Calculated properties

Formula, Case, Theory, Remark, Quadrupole coupling C_Q of ¹⁷O [MHz]
underdense amorphous InGaZnO₄ of density 5.24 g/cm³, "O atom (bonded to 2 In and 2 Ga at 1.90 to 2.21 Å), defect-free quenched configuration #1", r2SCAN with semicore states, such values missed their lab check; a learned potential made the glass, -2.19